We ran GGA-PBEsol on HfPbCSn (P3m1) (on the lattice of GePbCSn) and found that its D(E) averaged from about 0.2 eV below to about 0.2 eV above E_F is 0.526 states/eV per atom.

We ran GGA-PBEsol on HfScN2 (P4/nmm) and found that its D(E) averaged from about 0.2 eV below to about 0.2 eV above E_F is 0.231 states/eV per atom.

When RbLiAu2 (P4/mmm) (at 2 GPa) is calculated with PBEsol+D3(BJ), the D(E) averaged from about 0.2 eV below to about 0.2 eV above E_F is 0.224 states/eV per atom.

We ran revPBE on CuNiAl3 (P3m1) (using the PtNiAl3 cell parameters) and found that its D(E) averaged from about 0.2 eV below to about 0.2 eV above E_F is 0.210 states/eV per atom.